Simulation summary

formula	space group	case	theory	remark	result	experiment
cobalt platinum silicide (CoPtSi4)	P4/mmm	(101) slab, 6.4 Å slab	LDA	doubtful: it includes the strain energy of another functional's geometry	surface energy 1.25 J/m²	-
face-centered cubic Ag(001) surface	-	12.2 Å slab	PBEsol	-	work function 4.39 eV	work function = 4.64 eV (fcc, single crystal, (001) face)
sodium lithium fluoride (Na2LiF3)	P-3m1	manganese dopant on a lithium site (MnLi), 1 of 4 replaced	PW91	doubtful: it includes the strain energy of another functional's geometry	substitution energy 4.61 eV	-
GaAlNP	P3m1	-	PBE	-	volume 15.5 Å³ per atom	-